{"formula": "Pb substituting for Al at the Σ9 (221)[1-10] symmetric tilt grain boundary in fcc Al", "case": "one Pb atom per 0.48 nm² of boundary, pulled along its normal at 0 K with the lateral lattice held, 80-site bicrystal 5.6 Å across at its narrowest with boundaries 14 Å apart, strain counted from the clean bicrystal's length, tension positive", "xc": "DFT (PBEsol)", "normal stress at 0% strain [GPa]": -1.3, "normal stress at 3% strain [GPa]": 1.6, "normal stress at 6% strain [GPa]": 3.5, "normal stress at 9% strain [GPa]": 5.3, "normal stress at 12% strain [GPa]": 6.1}